compound & symmetry & theory & volume per atom [Å^3/atom] \\
\hline
TbCu4Cd & F-43m & r2SCAN & 15.2 \\
BaCaCo14Er6Si14 & Pmma, no. 51 & r2SCAN & 15.6 \\
BBe2LiO4 & Pmn21, no. 31 & r2SCAN & 7.0 \\
AlRu2Si2 & P4/mmm, no. 123 & r2SCAN & 14.0 \\